DFT results

Within DFT-r2SCAN, CsNaMg2AsP in No. 44 is found to have a CBM effective mass of 0.21 mₑ.
Within vdW-DF3-opt2, RbAgTe in No. 187 (remark: doubtful: the gap is so narrow that the bands may be inverted) is found to have a CBM effective mass of 0.06 mₑ.
Mg5ZnS2Te4 in No. 156 was studied in DFT-HSE06, where its CBM effective mass equals 0.22 mₑ.
Within DFT-r2SCAN, Mg3HgO4 in No. 156 is found to have a CBM effective mass of 0.32 mₑ.
Within DFT-PBEsol, Al6TeO12 in No. 148 (remark: doubtful) is found to have a CBM effective mass of 0.53 mₑ.
Within DFT-HSE06, CdIn2GeN4 in No. 121 is found to have a CBM effective mass of 0.11 mₑ.
BaPbF4 in No. 123 was studied in DFT-r2SCAN, where its CBM effective mass equals 0.53 mₑ.
Within DFT-r2SCAN, Al4NAs2Sb in I-4 is found to have a CBM effective mass of 0.16 mₑ.